Simulation summary

[PBEsol] C3Si (Pmma, no. 51), biaxially strained by +1.5% in the (001) plane: calculated smallest direct gap = 0.475 eV